At the DFT (r2SCAN) level, the 24 Zn atoms in low-density non-crystalline InGaZnO₄ (mass density 5.53 g/cm³) (defect-free, quenched sample 2) (remark: such values missed their lab check; a learned potential made the glass) shows a mean size of the quadrupole coupling C_Q of ⁶⁷Zn (over all) of 25.1 MHz, a mean size of the quadrupole coupling C_Q of ⁶⁷Zn (over the 15 bonded to 4 O) of 23.4 MHz and a mean size of the quadrupole coupling C_Q of ⁶⁷Zn (over the 7 bonded to 5 O) of 22.1 MHz.